Simulation summary

transition-state theory on rev-vdW-DF2//r2SCAN+rVV10 (no better than guessing on published processes) run on bare Ru(0001) versus amorphous Al2O3 with 7.2 OH per nm², initial uptake of bis(ethylcyclopentadienyl)ruthenium after the inhibitor acetic acid (100 Pa; a full layer wherever it stays), precursor at 10 Pa (remark: this method missed its lab check on sticking probabilities; first steps on ideal surfaces, not a film's selectivity; one patch of a glass that a learned potential made; the slab has a lower form; this approach missed its lab check on selectivity; uptake on Al2O3 may be too low; uptake on Ru(0001) is rough) finished: base-10 logarithm of the uptake rate on Ru(0001) relative to Al2O3 at 150 °C = 17.1, base-10 logarithm of the uptake rate on Ru(0001) relative to Al2O3 at 250 °C = 14.0, base-10 logarithm of the uptake rate on Ru(0001) relative to Al2O3 at 350 °C = 11.9